Task: estimate the r2SCAN+rVV10 with HSE06 band edges result for interstitial H (H_i) in stannite CdCu2SiTe4.
Answer: charge-state transition level (+1/-1) referenced to the VBM 0.41 eV and charge-state transition level (+1/-1) under the CBM 0.88 eV

Q: What does HSE06 give for a N-on-O substitution (N_O) in orthorhombic LaV2O9I (space group Pbcm) (Wyckoff 4d, x = 0.46, y = 0.78, z = 0.25) (remark: further charges may be stable)?
A: The charge-state transition level (+3/+2) referenced to the VBM is 1.09 eV, the charge-state transition level (+3/+2) under the CBM is 2.86 eV, the charge-state transition level (+2/+1) referenced to the VBM is 1.29 eV, the charge-state transition level (+2/+1) under the CBM is 2.66 eV, the charge-state transition level (+1/-1) referenced to the VBM is 1.87 eV and the charge-state transition level (+1/-1) under the CBM is 2.08 eV.

Q: What does HSE06 give for a N-on-S substitution (NS) in NbS3-I (2i position, fractional coordinates 0.04, 0.13, 0.84)?
A: The charge-state transition level (+1/0) referenced to the VBM is 0.37 eV, the charge-state transition level (+1/0) under the CBM is 0.72 eV, the charge-state transition level (0/-1) referenced to the VBM is 0.85 eV and the charge-state transition level (0/-1) under the CBM is 0.24 eV.

Q: What does DD-RSH-CAM give for Se vacancy in Ge4SeS3 (space group P-1)?
A: The charge-state transition level (+2/0) referenced to the VBM is 0.57 eV, the charge-state transition level (+2/0) under the CBM is 1.05 eV, the charge-state transition level (0/-1) referenced to the VBM is 1.06 eV, the charge-state transition level (0/-1) under the CBM is 0.57 eV, the charge-state transition level (-1/-2) referenced to the VBM is 1.11 eV and the charge-state transition level (-1/-2) under the CBM is 0.52 eV.

Q: What does HSE06 give for a N-on-O substitution (NO) in monoclinic HfAs2O7 (space group P2_1/c) (4e Wyckoff site, (x, y, z) = (0.46, 0.07, 0.36)) (remark: further charges may be stable)?
A: The charge-state transition level (0/-1) referenced to the VBM is 3.09 eV and the charge-state transition level (0/-1) under the CBM is 3.16 eV.

Task: estimate the r2SCAN with HSE06 band edges result for a C-on-Si substitution (CSi) in orthorhombic Sr2Si.
Answer: charge-state transition level (+2/+1) referenced to the VBM 0.19 eV, charge-state transition level (+2/+1) under the CBM 0.63 eV, charge-state transition level (+1/0) referenced to the VBM 0.72 eV and charge-state transition level (+1/0) under the CBM 0.09 eV

Q: What does r2SCAN with HSE06 band edges give for a native O interstitial (O_i) in monoclinic BaZn2P2O8 (space group P2_1/c)?
A: The charge-state transition level (+1/0) referenced to the VBM is 1.12 eV, the charge-state transition level (+1/0) under the CBM is 4.99 eV, the charge-state transition level (0/-1) referenced to the VBM is 3.00 eV, the charge-state transition level (0/-1) under the CBM is 3.11 eV, the charge-state transition level (-1/-2) referenced to the VBM is 3.40 eV and the charge-state transition level (-1/-2) under the CBM is 2.72 eV.

Task: estimate the HSE06 result for an O–Hf defect pair (O_i–Hf_In) in bixbyite In2O3.
Answer: charge-state transition level (+2/+1) referenced to the VBM 0.30 eV, charge-state transition level (+2/+1) under the CBM 2.31 eV, charge-state transition level (+1/-1) referenced to the VBM 2.07 eV and charge-state transition level (+1/-1) under the CBM 0.53 eV

Q: What does r2SCAN with HSE06 band edges give for Li on Zn's site in Cu2ZnSiSe2S2 (space group C2)?
A: The charge-state transition level (0/-1) referenced to the VBM is 0.11 eV and the charge-state transition level (0/-1) under the CBM is 1.95 eV.

Task: estimate the r2SCAN+rVV10 with HSE06 band edges result for a native Al interstitial (Al_i) in orthorhombic ordered Ga0.2Al0.8Sb (space group Imm2) (remark: further charges may be stable).
Answer: charge-state transition level (+1/0) referenced to the VBM 1.58 eV and charge-state transition level (+1/0) under the CBM 0.02 eV

Task: estimate the HSE06 result for N on O's site in CsTa3O6(SeO3)2 (space group P-3m1) (site 6i at 0.49 0.51 0.82) (remark: further charges may be stable).
Answer: charge-state transition level (+3/-1) referenced to the VBM 1.94 eV and charge-state transition level (+3/-1) under the CBM 2.21 eV

Q: What does HSE06 give for interstitial H in HfSiO4 (space group I41/amd)?
A: The charge-state transition level (+1/-1) referenced to the VBM is 4.74 eV and the charge-state transition level (+1/-1) under the CBM is 2.50 eV.

Q: What does HSE06 give for interstitial H (H_i) in rhombohedral ordered Cd0.5Zn0.5Te (space group R3m)?
A: The charge-state transition level (+1/-1) referenced to the VBM is 1.01 eV and the charge-state transition level (+1/-1) under the CBM is 0.67 eV.

Q: What does DD-RSH-CAM give for a vacancy on the H sublattice (VH) in hexagonal Cs3B6H12Se4Br (space group P6_3mc) (6c (0.43, 0.57, 0.8))?
A: The charge-state transition level (+1/0) referenced to the VBM is 3.32 eV, the charge-state transition level (+1/0) under the CBM is 3.82 eV, the charge-state transition level (0/-1) referenced to the VBM is 5.24 eV and the charge-state transition level (0/-1) under the CBM is 1.89 eV.

Q: What does HSE06 give for interstitial H (H_i) in alpha-PbO2-type SnO2?
A: The charge-state transition level (+1/0) referenced to the VBM is 3.11 eV and the charge-state transition level (+1/0) under the CBM is 0.02 eV.

Q: What does r2SCAN with HSE06 band edges give for a Li-on-Ca substitution (LiCa) in gamma-Ca2SiO4 (space group Pnma) (position 4a, x/a = 0, y/b = 0, z/c = 0) (remark: further charges may be stable)?
A: The charge-state transition level (0/-1) referenced to the VBM is 1.75 eV and the charge-state transition level (0/-1) under the CBM is 4.18 eV.